SiGe (F-43m) with Bi on 3.12% of the Si sites (7.3×10²⁰ cm⁻³), ordered alloy, periodic array of neutral dopants, at the undoped r2SCAN lattice, no spin-orbit coupling by TASK on r²SCAN geometries (remark: the same calculation in HSE06 missed its lab check) -> m*_opt (undoped host, rigid bands, same electron concentration) 0.353 m_0, unscreened plasma energy of the undoped host in the rigid-band approximation at the same electron concentration 1.69 eV
2H-phase WSe2 (P63/mmc) with 6.25% substitution of As for Se (dopant density 2.0×10²¹ cm⁻³), bulk layered compound, periodic impurities in the neutral charge state, lattice vectors from r2SCAN+rVV10 before doping, SOC off by LAK on r²SCAN+rVV10 geometries (remark: the same calculation in HSE06 missed its lab check; the sampled k-points may miss some valleys) -> Drude effective mass of the pure host with as many valence-band holes on a homogeneous negative background 0.886 m_0, unscreened plasmon energy of the undoped host at matched hole density in a homogeneous neutralizing background 1.77 eV
Nb-doped 2H-MoSe2 (P63/mmc) with 2% of Mo sites substituted (3.2×10²⁰ cm⁻³), bulk layered compound, periodic impurities in the neutral charge state, lattice vectors from r2SCAN+rVV10 before doping, SOC off by LAK on r²SCAN+rVV10 geometries (remark: the same calculation in HSE06 missed its lab check) -> rigid-band m*_opt of the dopant-free host at matched hole concentration 0.944 m_0, unscreened Drude plasma frequency of the pure host with equivalent rigid-band hole doping 0.687 eV
P-4m2 Si3Ge with 7.5×10²⁰ Te atoms/cm³ occupying 2.08% of the Si positions, ordered alloy, periodic array of neutral dopants, site beside 2 Si and 2 Ge, at the undoped r2SCAN lattice, site symmetry mm2, no spin-orbit coupling by TASK on r²SCAN geometries (remark: the same calculation in HSE06 missed its lab check; another form is close in energy, and other methods may prefer it) -> m*_opt (undoped host, rigid bands, same electron concentration) 0.453 m_0, unscreened plasma energy of the undoped host in the rigid-band approximation at the same electron concentration 2.14 eV
2H-phase MoS2 (P63/mmc) with 12.5% substitution of Nb for Mo (dopant density 2.3×10²¹ cm⁻³), bulk layered compound, periodic impurities in the neutral charge state, lattice vectors from r2SCAN+rVV10 before doping, SOC off by LAK on r²SCAN+rVV10 geometries (remark: the same calculation in HSE06 missed its lab check) -> rigid-band m*_opt of the dopant-free host at matched hole concentration 0.968 m_0, unscreened Drude plasma frequency of the pure host with equivalent rigid-band hole doping 1.81 eV
SiGe (space group F-43m) doped with 8.7×10²⁰ cm⁻³ Ga occupying 3.7% of the Ge sublattice, ordered-alloy model without spin-orbit coupling, periodic arrangement of neutral dopant atoms, undoped bulk r2SCAN cell dimensions by TASK on r²SCAN geometries (remark: the same calculation in HSE06 missed its lab check) -> rigid-band m*_opt of the dopant-free host at matched hole concentration 0.301 m_0, unscreened Drude plasma frequency of the pure host with equivalent rigid-band hole doping 1.99 eV
bulk SiGe (F-43m) in which P substitutes for 6.25% of the Si (N_P = 1.5×10²¹ cm⁻³), ordered-alloy model without spin-orbit coupling, periodic arrangement of neutral dopant atoms, undoped bulk r2SCAN cell dimensions by LAK on r²SCAN geometries (remark: the same calculation in HSE06 missed its lab check) -> m*_opt (undoped host, rigid bands, same electron concentration) 0.406 m_0, unscreened plasma energy of the undoped host in the rigid-band approximation at the same electron concentration 2.23 eV
As-doped 2H-MoS2 (P63/mmc) with 2.08% of S sites substituted (7.7×10²⁰ cm⁻³), bulk layered compound, periodic impurities in the neutral charge state, lattice vectors from r2SCAN+rVV10 before doping, SOC off by r²SCAN on r²SCAN+rVV10 geometries (remark: the same calculation in HSE06 missed its lab check) -> rigid-band m*_opt of the dopant-free host at matched hole concentration 0.858 m_0, unscreened Drude plasma frequency of the pure host with equivalent rigid-band hole doping 1.11 eV